Calculated properties

Crystal & Case & Method & Remark & Shortest H_ads–Ta_surf bond distance [Å] & Maximum adsorption-induced C–H bond length change [Å] & Largest change in d(C–C) from the free to the adsorbed molecule [Å] \\
\hline
C2H6 adsorbed on bare cubic TaN(100), distorted & coverage 0.65 per nm², intact & r2SCAN+rVV10 & the thin slab distorts; the surface is metastable, as it has a lower form & 2.49 & 0.010 & -0.001 \\